First-principles data

Formula; Symmetry; Method; Remark; Result
Zn3Se2Te; Imm2; AM05; -; hole mass (harmonic mean over directions) 0.210 m_e
TlS3Cl; R3m; LDA; -; hole mass (harmonic mean over directions) 2.157 m_e
LiIn3P2Se2; P-4m2; PBEsol; -; "hole mass (harmonic mean over directions) 0.240 m_e; shear modulus (Hill average) 20.49 GPa; Young's modulus (Hill average) 53.49 GPa; elastic constant C11 90.51 GPa; elastic constant C12 21.11 GPa"
Li4OCl2; I4/mmm; LDA; doubtful; hole mass (harmonic mean over directions) 1.640 m_e
LiYBr4; C2/m; LDA; doubtful; hole mass (harmonic mean over directions) 1.884 m_e
Al3NP2; P63mc; HLE17; -; hole mass (harmonic mean over directions) 0.503 m_e
CsGaAsH; P3m1; LDA; -; hole mass (harmonic mean over directions) 0.695 m_e
Zn4SiGeO8; F-43m; r2SCAN+rVV10; -; hole mass (harmonic mean over directions) 1.191 m_e
NaAgO2; C2/c; AK13; -; hole mass (harmonic mean over directions) 3.105 m_e
CdPtH6; R-3; rSCAN; -; hole mass (harmonic mean over directions) 0.428 m_e
ScBS3; C2/m; PBEsol; -; "hole mass (harmonic mean over directions) 0.710 m_e; shear modulus (Hill average) 47.64 GPa; Young's modulus (Hill average) 120.3 GPa; Poisson's ratio (Hill average) 0.263; longitudinal speed of sound in a polycrystal 6.844 km/s"
ordered Cd0.8Hg0.2S; R3m; PBEsol; -; "hole mass (harmonic mean over directions) 0.210 m_e; shear modulus (Hill average) 17.26 GPa; Young's modulus (Hill average) 47.34 GPa; elastic constant C11 90.46 GPa; elastic constant C12 49.68 GPa"
In3Al2P2Sb3; R3m; TASK; -; hole mass (harmonic mean over directions) 0.184 m_e
CaFI; P4/nmm; r2SCAN; doubtful; hole mass (harmonic mean over directions) 0.874 m_e
Pb3HgSe2Te2; R-3m; r2SCAN; -; hole mass (harmonic mean over directions) 0.835 m_e
langasite-type Ca3Al3Si2NbO14; -; r2SCAN; doubtful; hole mass (harmonic mean over directions) 3.023 m_e
wurtzite-stannite Ag2ZnSiS4; -; SCAN+rVV10; -; hole mass (harmonic mean over directions) 1.037 m_e
CsScO2; P63/mmc; PBEsol; -; "hole mass (harmonic mean over directions) 0.996 m_e; shear modulus (Hill average) 54.19 GPa; Young's modulus (Hill average) 138.3 GPa; elastic constant C11 221.5 GPa; elastic constant C12 70.34 GPa"
Sr2MgS3; P-3m1; mBEEF; -; hole mass (harmonic mean over directions) 0.619 m_e
HfZr2SiO8; I-42m; r2SCAN; -; "hole mass (harmonic mean over directions) 2.131 m_e; highest zone-centre vibration of the computed cell 850.2 cm⁻¹; energy of mixing from Zr3SiO8 and Hf3SiO8 in the I-42m structure -0.264 meV/atom"
Li2Ag2TiS4; C222; r2SCAN; -; hole mass (harmonic mean over directions) 0.768 m_e
HfV2WO10; P4; PBEsol+U; doubtful; hole mass (harmonic mean over directions) 0.591 m_e
Cs2Rb3KAt6; Cm; optB88-vdW; -; "hole mass (harmonic mean over directions) 0.926 m_e; energy of mixing from CsK2At3 and CsRb2At3 in the P-3m1 structure 1.028 meV/atom"
Zr2N2O; I4/mmm; PBEsol; doubtful; hole mass (harmonic mean over directions) 0.743 m_e